Calculated properties

HSE06 run on half-Heusler HfPdSn [F-43m] finished: theoretical E_gap = 0.65 eV
optB86b-vdW run on Mg₂Zn₃S₄Se [R3m] finished: theoretical E_gap = 1.76 eV
r²SCAN run on hafnium zirconium oxide (HfZr₃O₈) [C222] finished: theoretical E_gap = 4.58 eV
r²SCAN run on strontium lanthanum niobium oxide (Sr₂LaNbO₆) [Amm2] finished: theoretical E_gap = 2.52 eV
HSE06@PBE run on monoclinic HfO₂, uniaxial [100] strain of -3% finished: theoretical E_gap = 5.85 eV [experimental value: unstrained HfO2 (monoclinic, P21/c): band gap = 6.0 eV (approximate)]
r²SCAN run on Cd2GeSiO6 [R3], +0.8% uniaxial strain along [0001] finished: theoretical E_gap = 2.67 eV
rSCAN run on indium niobium sulfide (InNbS₄) [Cmmm], under an applied pressure of 8 GPa finished: theoretical E_gap = 0.00 eV
PBE+D3(BJ) run on Mo₂TeS₃ [Cm], uniaxial [001] strain of +1% finished: theoretical E_gap = 0.58 eV
HSE06 run on copper gallium telluride (CuGaTe₂), freestanding sheet finished: theoretical E_gap = 0.00 eV
HSE06 run on CsPbBr₂I [Imma], atomic ordering with C2/m symmetry finished: theoretical E_gap = 1.96 eV
r²SCAN run on BaHg [Pm-3m], +2% biaxial strain in the (001) plane finished: theoretical E_gap = 0.00 eV [experimental value: unstrained BaHg (CsCl type, Pm-3m): band gap = 0 eV (a metal, no gap)]
GW (G0W0@PBE) run on rock-salt KF finished: theoretical E_gap = 9.83 eV [experimental value: band gap = 10.9 eV (rocksalt, 80 K, direct, Γ15(3/2)-Γ1 interband threshold, optical absorption)]